DFT results

[rev-vdW-DF2] the reaction 19 W(s) + W((CH3)3CN)2(N(CH3)2)2(g) → 4 W2N(s) + 12 WC(s) + 15 H2(g) (remark: this method missed its lab check, putting depositions too far uphill): ZPE-uncorrected reaction energy (electronic energies only) = -3.32 eV, ΔrG at 200 °C, pi = 1 bar for every gas = -14.01 eV, ΔrG at 300 °C, pi = 1 bar for every gas = -15.50 eV, ΔrG at 400 °C, pi = 1 bar for every gas = -17.01 eV
[rev-vdW-DF2] reaction MoCp2Cl2(g) + 5/4 HCOOH(g) → Mo(s) + 7/4 CpH(g) + 5/2 CO(g) + 2 HCl(g) (remark: this method missed its lab check, putting depositions too far uphill): ZPE-uncorrected reaction energy (electronic energies only) = 4.12 eV, ΔrG at 200 °C, pi = 1 bar for every gas = 0.66 eV, ΔrG at 300 °C, pi = 1 bar for every gas = 0.03 eV, ΔrG at 400 °C, pi = 1 bar for every gas = -0.59 eV
[RPBE//rev-vdW-DF2] reaction 31 Ni(Me-amd)2(g) + 12 SiHCl3(g) → Ni31Si12(s) + 62 CH3NC(CH3)NCH2(g) + 19 H2(g) + 36 HCl(g), Me-amd: N,N'-dimethylacetamidinate (remark: this method missed its lab check, putting depositions too far uphill): ZPE-uncorrected reaction energy (electronic energies only) = 51.51 eV, ΔrG at 200 °C, pi = 1 bar for every gas = -10.04 eV, ΔrG at 300 °C, pi = 1 bar for every gas = -20.79 eV, ΔrG at 400 °C, pi = 1 bar for every gas = -31.58 eV
[RPBE//rev-vdW-DF2] reaction Ni(EtCp)2(g) + Al(CH3)3(g) + 1/2 H2(g) → NiAl(s) + 2 cyclo[C(CHCH3)CHCHCHCH](g) + 3 CH4(g) (remark: this method missed its lab check, putting depositions too far uphill): ZPE-uncorrected reaction energy (electronic energies only) = -2.32 eV, ΔrG at 200 °C, pi = 1 bar for every gas = -3.76 eV, ΔrG at 300 °C, pi = 1 bar for every gas = -4.05 eV, ΔrG at 400 °C, pi = 1 bar for every gas = -4.33 eV
[r²SCAN+rVV10//rev-vdW-DF2] reaction Co(iPr-amd)2(g) → Co(s) + 2 CH3CN(g) + 5 C2H4(g) + 2 HCN(g) + 3 H2(g), iPr-amd: N,N'-diisopropylacetamidinate (remark: this method missed its lab check, putting depositions too far uphill): ZPE-uncorrected reaction energy (electronic energies only) = 11.34 eV, ΔrG at 200 °C, pi = 1 bar for every gas = 1.74 eV, ΔrG at 300 °C, pi = 1 bar for every gas = 0.04 eV, ΔrG at 400 °C, pi = 1 bar for every gas = -1.66 eV
[RPBE//rev-vdW-DF2] reaction HfCp2Cl2(g) + 11/3 SiH2Cl2(g) → HfSi(s) + 5/3 CpH(g) + 5/3 SiHCl3(g) + SiCl2(g) + 5/6 C2H4(g) + 7/3 HCl(g) (remark: this method missed its lab check, putting depositions too far uphill): ZPE-uncorrected reaction energy (electronic energies only) = 4.39 eV, ΔrG at 200 °C, pi = 1 bar for every gas = 2.42 eV, ΔrG at 300 °C, pi = 1 bar for every gas = 2.01 eV, ΔrG at 400 °C, pi = 1 bar for every gas = 1.61 eV
[RPBE//rev-vdW-DF2] reaction 1/2 [Cu(Me-amd)]2(g) → Cu(s) + 1/2 HMe-amd(g) + 1/2 CH3NC(CH3)NCH2(g), HMe-amd: N,N'-dimethylacetamidine, Me-amd: N,N'-dimethylacetamidinate (remark: this method missed its lab check, putting depositions too far uphill): ZPE-uncorrected reaction energy (electronic energies only) = 0.04 eV, ΔrG at 200 °C, pi = 1 bar for every gas = -0.48 eV, ΔrG at 300 °C, pi = 1 bar for every gas = -0.57 eV, ΔrG at 400 °C, pi = 1 bar for every gas = -0.67 eV
[r²SCAN+rVV10//rev-vdW-DF2] reaction Cu(acac)2(g) → Cu(s) + 9/2 C(s) + 2 CO2(g) + 7/2 CH4(g), acac: acetylacetonate (remark: this method missed its lab check, putting depositions too far uphill): ZPE-uncorrected reaction energy (electronic energies only) = -3.21 eV, ΔrG at 200 °C, pi = 1 bar for every gas = -6.17 eV, ΔrG at 300 °C, pi = 1 bar for every gas = -6.73 eV, ΔrG at 400 °C, pi = 1 bar for every gas = -7.27 eV
[optB88-vdW//rev-vdW-DF2] reaction 59/6 NiAl(s) + Ni(dmap)2(g) → 13/6 Ni5Al3(s) + 2/3 Al2O3(s) + 2 AlN(s) + 4 C(s) + 6 CH4(g), dmap: 1-dimethylamino-2-propoxide (remark: this method missed its lab check, putting depositions too far uphill): ZPE-uncorrected reaction energy (electronic energies only) = -14.14 eV, ΔrG at 200 °C, pi = 1 bar for every gas = -17.61 eV, ΔrG at 300 °C, pi = 1 bar for every gas = -18.21 eV, ΔrG at 400 °C, pi = 1 bar for every gas = -18.80 eV
[rev-vdW-DF2] reaction Al(CH3CH(CH2)CH3)3(g) + Ru(dmbd)(CO)3(g) → RuAl(s) + dmbd(g) + 3 CH3C(CH2)CH3(g) + 3 CO(g) + 3/2 H2(g), dmbd: 2,3-dimethylbutadiene (remark: this method missed its lab check, putting depositions too far uphill): ZPE-uncorrected reaction energy (electronic energies only) = 3.68 eV, ΔrG at 200 °C, pi = 1 bar for every gas = -1.50 eV, ΔrG at 300 °C, pi = 1 bar for every gas = -2.44 eV, ΔrG at 400 °C, pi = 1 bar for every gas = -3.38 eV
[optB88-vdW//rev-vdW-DF2] net reaction TiI4(g) + 3Si2H6(g) = TiSi2(s) + SiI4(g) + 3H2(g) + 3SiH4(g) (remark: this method missed its lab check, putting depositions too far uphill): ZPE-uncorrected reaction energy (electronic energies only) = -0.08 eV, ΔrG at 200 °C, pi = 1 bar for every gas = -1.44 eV, ΔrG at 300 °C, pi = 1 bar for every gas = -1.69 eV, ΔrG at 400 °C, pi = 1 bar for every gas = -1.93 eV
[r²SCAN+rVV10//rev-vdW-DF2] reaction Zr(CH3O)(MeCp)2(CH3)(g) + 11/4 [Al(CH3)2Cl]2(g) → ZrAl3(s) + 2/3 Al(CH3)3(g) + 11/6 AlCl3(g) + 11/3 cyclo[C(CH2)CHCHCHCH](g) + CO(g) + 25/2 H2(g) (remark: this method missed its lab check, putting depositions too far uphill): ZPE-uncorrected reaction energy (electronic energies only) = 19.09 eV, ΔrG at 200 °C, pi = 1 bar for every gas = 7.52 eV, ΔrG at 300 °C, pi = 1 bar for every gas = 5.63 eV, ΔrG at 400 °C, pi = 1 bar for every gas = 3.73 eV
[RPBE//rev-vdW-DF2] reaction 19 Mo2N(s) + Mo(N(CH3)2)4(g) → 8 Mo2C(s) + 23 MoN(s) + 12 H2(g) (remark: this method missed its lab check, putting depositions too far uphill): ZPE-uncorrected reaction energy (electronic energies only) = -2.46 eV, ΔrG at 200 °C, pi = 1 bar for every gas = -9.83 eV, ΔrG at 300 °C, pi = 1 bar for every gas = -10.81 eV, ΔrG at 400 °C, pi = 1 bar for every gas = -11.79 eV
[r²SCAN+rVV10//rev-vdW-DF2] the reaction ScCp3(g) + SiH3CH3(g) → ScSi(s) + 43/14 CpH(g) + 9/14 CH4(g) (remark: this method missed its lab check, putting depositions too far uphill): ZPE-uncorrected reaction energy (electronic energies only) = 1.90 eV, ΔrG at 200 °C, pi = 1 bar for every gas = 0.73 eV, ΔrG at 300 °C, pi = 1 bar for every gas = 0.48 eV, ΔrG at 400 °C, pi = 1 bar for every gas = 0.23 eV
[optB88-vdW//rev-vdW-DF2] reaction 2 Ni(dmap)2(g) + 13 AlH(CH3)2(g) → Ni2Al3(s) + 4 Al(dmap)(CH3)2(g) + 6 Al(CH3)3(g) + 13/2 H2(g), dmap: 1-dimethylamino-2-propoxide (remark: this method missed its lab check, putting depositions too far uphill): ZPE-uncorrected reaction energy (electronic energies only) = -16.72 eV, ΔrG at 200 °C, pi = 1 bar for every gas = -15.66 eV, ΔrG at 300 °C, pi = 1 bar for every gas = -15.52 eV, ΔrG at 400 °C, pi = 1 bar for every gas = -15.39 eV
[rev-vdW-DF2] reaction Ni(tmeda)Cl2(g) + 2 Zn(C2H5)2(g) → Ni(s) + 2 Zn(C2H5)Cl(g) + 3/2 C2H4(g) + 1/2 C2H6(g) + 2 C2H2(g) + 2 HCN(g) + 11/2 H2(g), tmeda: tetramethylethylenediamine (remark: this method missed its lab check, putting depositions too far uphill): ZPE-uncorrected reaction energy (electronic energies only) = 9.24 eV, ΔrG at 200 °C, pi = 1 bar for every gas = 0.19 eV, ΔrG at 300 °C, pi = 1 bar for every gas = -1.34 eV, ΔrG at 400 °C, pi = 1 bar for every gas = -2.89 eV